Simulation summary

SevenNet-0 (machine-learned potential) gives La2FeAlO6 [I4/m] (+1.5% biaxial strain in the (001) plane) (remark: not the ground state; without LO-TO splitting) a highest zone-center phonon frequency of 681 cm⁻¹.
PBEsol predicts that SnSi3 [P-4m2] (at 1 GPa) (remark: without LO-TO splitting) has a highest zone-center phonon frequency of 462 cm⁻¹.
PET-OMat-S (machine-learned potential) gives Mo2Cr3Fe [R-3m] (+3% uniaxial strain along [11-20], other dimensions held) (remark: without LO-TO splitting) a highest zone-center phonon frequency of 349 cm⁻¹.
r²SCAN gives MgCd4O5 [I-4] (-0.75% uniaxial strain along [001]) (remark: without LO-TO splitting) a highest zone-center phonon frequency of 518 cm⁻¹.
r²SCAN gives BeNa2SnS4 [I-4] (remark: without LO-TO splitting) a highest zone-center phonon frequency of 513 cm⁻¹.
PET-OMat-S (machine-learned potential) predicts that Sc6As2PSe3 [C2/m] (remark: without LO-TO splitting) has a highest zone-center phonon frequency of 302 cm⁻¹.
r²SCAN gives copper germanium sulfide [Imm2] (+1.2% uniaxial strain along [001]) (remark: without LO-TO splitting) a highest zone-center phonon frequency of 397 cm⁻¹.
r²SCAN predicts that Mo3Rh2Pt [P-6m2] (on the lattice of Mo3Rh2Ni) (remark: without LO-TO splitting) has a highest zone-center phonon frequency of 237 cm⁻¹.